DFT results

Crystal, Space group, Case, Method, Remark, Result
alpha-silicon nitride, -, Au in an interstitial position, DD-RSH-CAM, "a lower state may be missing; spin-orbit coupling matters here, and is left out; less sure for a partly filled d or f shell; an unsure finite-size correction; the carriers may be the host's own; a charge may not be stable; this method missed its lab check", (3−/5−) level relative to the valence band maximum 6.67 eV; (3−/5−) level's depth below the conduction band minimum 0.58 eV
"ZnO in the flat-layer P6_3/mmc-type hexagonal structure (planarity imposed), 16.7% of cation sites occupied by Mg", -, "epitaxially strained to the (0001) plane of the wurtzite phase at +2% biaxial strain, single Zn40Mg8O48 SQS", LDA, not checked against measurements, a 3.259 Å; cell parameter c 4.596 Å
MgO (magnesium oxide), -, "H-for-O substitution, charge state +1, free-carrier scattering neglected, defect concentration 1 × 10²⁰ cm⁻³", PBEsol (partly with r²SCAN force constants) + T-matrix and Boltzmann transport, the same calculation in r2SCAN missed its lab check on dopants that give free carriers; the defect's scattering is probably a little low, "thermal conductivity (lattice part, 200 K) 75.5 W/(m·K); thermal conductivity (lattice part, 400 K) 35.8 W/(m·K); thermal conductivity (lattice part, 600 K) 22.7 W/(m·K)"
WSi2 (tungsten disilicide), I4/mmm, "Ta impurity, rich conditions defined by equilibrium with the elemental solids or by vacancy formation energies falling to zero, other intermetallic or compound phases disregarded", PBEsol on r²SCAN geometries, not checked against measurements; may not be converged with the cell's size; this route is in doubt, "equilibrium interstitial diffusion activation energy Q in the W-rich limit, measured from its lowest-energy site 10.08 eV; equilibrium interstitial diffusion activation energy Q in the Si-rich limit, measured from its lowest-energy site 11.42 eV"
the reaction Rh(CH2CHCHCH2)* → Rh* + CH2CHCHCH2* on Rh(211), -, -, optB88-vdW//rev-vdW-DF2, this method puts whole depositions too far uphill, reaction energy at infinite separation of the adsorbed species -0.07 eV
non-crystalline Ga-Zn oxide of metal composition Ga:Zn = 1:1, -, "O atom (bonded to 1 Ga and 2 Zn; 2.44 Å from the defect) at interstitial H (charge +1; as a hydroxyl; nearest metals Zn at 2.4 Å, Zn at 2.4 Å, Zn at 2.5 Å, Ga at 2.6 Å and Ga at 2.7 Å)", r2SCAN, "such values missed their lab check; a learned potential made the glass; includes a lasting rearrangement of the glass; the sign means little, as η is near 1", ¹⁷O NMR quadrupolar coupling parameter C_Q 5.10 MHz; ηQ 0.95
amorphous Ta2O5 surface with an OH density of 4.7 nm⁻², -, "(benzene)(1,3-cyclohexadiene)ruthenium adsorbed, 1.27 nm² surface unit cell, gas-phase pressure of 10 Pa", transition-state theory on r²SCAN+rVV10, not checked against measurements; one patch of a glass that a learned potential made; the slab has a lower form, "log10 of the fractional coverage of physisorbed or chemisorbed intact molecules in equilibrium with the gas at 250 °C, not counting reactions -3.2"
non-crystalline In-Ga oxide of metal composition In:Ga = 3:1, -, "H atom (of a hydroxyl; nearest O at 0.988 and 1.78 Å; its O has In at 2.18 Å (which has 6 O), In at 2.21 Å (5 O), In at 2.24 Å (6 O)) at interstitial H (charge +1; as a hydroxyl; nearest metals In at 2.5 Å, In at 2.6 Å, In at 2.8 Å, In at 2.9 Å and In at 2.9 Å)", LAK on r²SCAN geometries, "such values missed their lab check, which had only other elements; a learned potential made the glass", NQCC C_Q for ²H 0.227 MHz; ηQ 0.05
low-density a-InGaZnO4 (ρ = 5.53 g/cm³), -, "interstitial H (charge 0; as H on metal; nearest metals Zn at 1.8 Å, Zn at 1.8 Å, Zn at 2.8 Å, Ga at 3.1 Å and Ga at 3.1 Å)", r2SCAN, not checked against measurements; a learned potential made the glass; the structure isn't a minimum in HSE06; this form is never the stable one in HSE06, "standard deviation σ of the entire In, Ga and H hyperfine pattern in ESR 12.9 mT; standard deviation of the full EPR spectrum due to In, Ga and H hyperfine splittings excluding the largest-contributing nucleus 3.6 mT; spin-density participation ratio normalised to a cell of about 170 atoms 0.040"
"methylated amorphous SiO2 (a model of SiOCH), with 2.8 Si-CH3 and 1.4 OH per nm²", -, "reaction [C2H3O2]* + HfCl4 → Cl* + [C2H3O2]HfCl3 at a full inhibitor layer of acetic acid (bound by AcOH + OH* → C2H3O2* + H2O; 0.7 per nm²), 1.45 nm² cell, gas at 10 Pa", transition-state theory on optB88-vdW//r²SCAN+rVV10, not checked against measurements; one patch of a glass that a learned potential made; the slab may have a lower form; with estimated vibrations, "log10 of net reaction events per site per second at 150 °C, disregarding competing reactions -4.1; log10 of net reaction events per site per second at 250 °C, disregarding competing reactions -3.4; log10 of net reaction events per site per second at 350 °C, disregarding competing reactions -3.1"
reaction Ta(HN(CH3)2)(N(CH3)2)(NH)* → Ta(N(CH3)2)(NH)* + HN(CH3)2* on N-terminated ε-TaN(10-11), -, -, harmonic transition-state theory on rev-vdW-DF2, this method missed its lab check on barriers, "log₁₀ of the forward rate constant kf (s⁻¹) at 200 °C 1.9; log₁₀ of the forward rate constant kf (s⁻¹) at 300 °C 4.2; log₁₀ of the forward rate constant kf (s⁻¹) at 400 °C 5.9; log10(k_rev/s⁻¹) at 300 °C, per site at unit coverages 1.6"
ScAl, Pm-3m, "O in an interstitial position, most favorable position, O surrounded by 2 Al and 4 Sc atoms", r2SCAN, -, Bader charge on O -1.77 e; V_Bader(O) 12.4 Å3